SrMgO2 (space group I41/amd) / PBEsol+D3(BJ) / average volume per atom: 13.2 Å3/atom
ordered Mg0.25Cd0.75Se0.25S0.75 (space group Amm2, no. 38) / HSE06 / formation energy: -0.96 eV/atom
ordered Mg0.5Zn0.5Zr3O (space group Fm-3m, no. 225) / BEEF-vdW / formation energy: -1.05 eV/atom
Ti3Mg2 (space group R-3m, no. 166), biaxially strained by -0.8% in the (0001) plane / r2SCAN / DOS within ~0.2 eV of EF: 1.021 states/eV per atom / DOS spin polarization near EF: -3.75 % / maximum local spin moment: 1.052 Bohr magnetons / E_strained − E_unstrained: 1.142 meV per atom / avg. in-plane stress (+ = tension): -1.226 GPa
Y2ZnGeN4 (space group I-4, no. 82), constrained to the Sc2ZnGeN4 lattice / HSE06 / min. optical phonon freq. at Γ (imag. as negative): 117.5 cm^-1
InAl7N5AsP2 (space group Pm, no. 6) / LDA / formation energy: -0.85 eV/atom
Li3PO4 (space group I-42m, no. 121) / PBEsol / total (electronic + ionic) dielectric constant: 5.7
HfTiAu (space group P4/nmm) / vdW-DF-cx / theoretical band-gap energy: 0.00 eV
CdZn3Hg2S5Se (space group Cm, no. 8), biaxially strained by +3.6% in the (001) plane / PET-MAD-S 1.6+D3(BJ) (machine-learned potential) / E_strained − E_unstrained: 19.50 meV per atom / avg. in-plane stress (+ = tension): 3.774 GPa
Mg2LaPd2 (space group I4/mmm, no. 139) / PBEsol / min. optical phonon freq. at Γ (imag. as negative): 76.76 cm^-1 / ab-plane electron-phonon resistivity at 300 K: 14.76 μΩ cm / phonon-limited resistivity along the c axis at 300 K: 14.44 μΩ cm / electron-phonon coupling strength λ: 0.283 / average distance an electron travels between collisions at 300 K: 10.32 nm
ordered BaMg0.5Cd0.5Zn2Au2 (space group C2/m, no. 12), constrained to the Ba2MgInAu4Zn4 lattice / HISS / DOS within ~0.4 eV of EF: 0.380 states/eV per atom
InGaTe2S (space group Cm, no. 8) / BEEF-vdW (remark: doubtful: the gap is so narrow that the bands may be inverted) / hole effective mass mh* harmonically averaged over directions: 0.425 m₀